| Formula | Symmetry | System | Theory | Remark | Result |
|---|---|---|---|---|---|
| TiGeSi | #43 | Al substituting for Si, 1 in 12 | DFT (r2SCAN) | doubtful: it includes the strain energy of another functional's geometry | substitution energy E_sub 0.05 eV |
| Sn₂Ge₃Si₃ | #156 | neutral antisite Si on the Ge sublattice (next to 4 Sn), 32-atom cell, from the pure elements | DFT-PBEsol | - | formation enthalpy 0.14 eV |